Simulation summary

- CaMg5Se6 in C2/m, (010) face, thickness t = 17.6 Å: LDA ionization energy 5.1 eV
- Cu2CdIn2Se5 in Cm, (010) surface, 8.3 Å film: GGA-PBEsol ionization energy 5.0 eV
- pyrite-type N2Si, (110) face, thickness t = 9.4 Å: HSE ionization energy 6.3 eV
- HgMgS4Zn2 in R3m, (11-20) face, thickness t = 7.8 Å: HSE ionization energy 6.5 eV
- BiPSr2Zn in Cmc2_1, (100) face, thickness t = 8.8 Å: r2SCAN+rVV10 ionization energy 3.6 eV
- HgS3Sn2 in I4/mmm, (100) face, thickness t = 3.9 Å: HSE03+SOC (remark: doubtful: this k-mesh is coarse for a metal) ionization energy 5.9 eV
- MgSc2SnO6, (10-10) film, about 9 Å thick (on the ordered crystal's own axes), with Ga for the outermost Sc: HSE ionization energy 6.9 eV
- rhombohedral diindium trioxide, (11-20) face, thickness t = 5.5 Å: HISS ionization energy 8.0 eV; vs lab value: In2O3 (Ia-3): ionisation energy 8.15 eV
- SrNiF4, (010) film, about 7 Å thick (on the ordered crystal's own axes), with Br for the outermost F: HSE12s ionization energy 8.1 eV
- GeSi2 in I4_1/amd, (110) face, H-passivated thin film, t = 5.5 Å: WC (remark: doubtful: the cells may differ in a second way, such as a distortion that only some of them made, so their differences needn't come from the stated change) ionization energy 5.3 eV
- corundum-type gallium sesquioxide, (0001) face, thickness t = 4.5 Å: LDA ionization energy 6.5 eV
- HNaSb2Sr3 in Immm, (010) face, thickness t = 12.2 Å: LDA ionization energy 2.1 eV
- scheelite SrWO4 in I41/a, (101) surface, 14.8 Å film: vdW-DF-C09 ionization energy 5.7 eV
- germanium monophosphide (GeP) in P-3m1, 2D form, layer number N = 1: rev-vdW-DF2 ionization energy 6.0 eV
- HgGeS in P3m1, (11-20) surface, 10.7 Å film: MS1 ionization energy 5.4 eV
- Ga2Ge2O7 in P21/c, (010) surface, 4.9 Å film: LDA ionization energy 7.8 eV